DFT results

We ran WC on Hf2GeSi2 [#127] and found that its DOS within ~0.2 eV of E_F is 0.682 states/eV per atom.

We ran DFT (LDA) on Nb6NiPt [#200] and found that its DOS within ~0.2 eV of E_F is 1.178 states/eV per atom.

When TaCu [#63] is calculated with DFT (r2SCAN), the DOS within ~0.2 eV of E_F is 0.671 states/eV per atom, the mean Fermi velocity ⟨v_F⟩ is 3.892 10⁵ m/s, the G_H is 55.49 GPa, the Hill Young's modulus E_H is 151.5 GPa, the Poisson's ratio ν_H in the Hill approximation is 0.365 and the longitudinal wave velocity of the polycrystalline aggregate is 4.362 km/s.

When ZrRuIr2 [#123] is calculated with SCAN, the DOS within ~0.2 eV of E_F is 0.947 states/eV per atom and the mean Fermi velocity ⟨v_F⟩ is 4.608 10⁵ m/s.